Simulation summary

- F4OZn3 (Cc, #9): r²SCAN electron density of states mass 0.38 m_e, effective density of conduction states at 300 K 6e+18 per cm³, distance to the next conduction band 3.46 eV, hole mass 14 m_e, hole density of states mass 14 m_e, effective density of valence states at 300 K 1.3e+21 per cm³
- C12H18N8O2 (P-1, #2): r2SCAN+rVV10 shifted to the HSE06 gap refractive index at 589 nm (at 24° from b) 1.52, refractive index at 589 nm (at 31° from c) 1.75, refractive index at 589 nm (at 40° from a) 1.90
- V6AuAl (Pm-3): r²SCAN log moment slope with log volume 4.45, hydrostatic bulk modulus 140 GPa
- B4CeMo3O12 (R32, #155): r2SCAN+U shifted to the HSE06 gap refractive index at long wavelengths 1.84, electronic permittivity 3.38, refractive index at 589 nm 1.86, birefringence at long wavelengths 0.061, birefringence at 589 nm 0.064, Abbe number 56
- BiNiO6Po (P-31c, #163): r2SCAN+U states at Fermi level with spin-orbit coupling 0.05 per eV per atom
- UAuSn (P63/mmc): r²SCAN field gradient Vzz (Sn) -3.51 ×10²¹ V/m², field gradient's asymmetry (Sn) 0.36
- AgAs2CdLa (P3m1, #156): r²SCAN hole mass (in the ab plane) 0.26 m_e, hole mass (along c) 0.75 m_e
- Rb2TiCl4F2 (C2/m): r2SCAN+rVV10 mean Bader basin volume (Rb) 26.3 Å³, mean Bader basin volume (Ti) 7.5 Å³, mean Bader basin volume (Cl) 31.1 Å³, mean Bader basin volume (F) 17.0 Å³
- Bi4FLa4O3S8 (I-42m, #121): r2SCAN+rVV10 plasma frequency 2.87 eV, rms Fermi velocity 6.21 ×10⁵ m/s, resistivity times mean free path 42.2 ×10⁻¹⁶ Ω m², lowest plasma frequency 0.15 eV, highest plasma frequency 3.52 eV, resistivity times mean free path along best axis 28.2 ×10⁻¹⁶ Ω m²
- P5Y6 (C2/m, #12): r²SCAN resistivity times mean free path along worst axis 44.6 ×10⁻¹⁶ Ω m²
- CoSiY2 (P21/m, #11): r²SCAN formation energy -0.48 eV per atom
- O9P2Se2 (Cc, #9): r²SCAN mean Bader basin volume (P) 2.8 Å³, mean Bader basin volume (Se) 11.9 Å³, mean Bader basin volume (O) 14.0 Å³